| formula | symmetry | functional | Sc 3d partial density of states at the Fermi level per eV per Sc atom | Ni 3d partial density of states at the Fermi level per eV per Ni atom | B 2p partial density of states at the Fermi level per eV per B atom |
|---|---|---|---|---|---|
| B7NiSc3 | Cmcm | r2SCAN meta-GGA | 0.53 | 0.60 | 0.14 |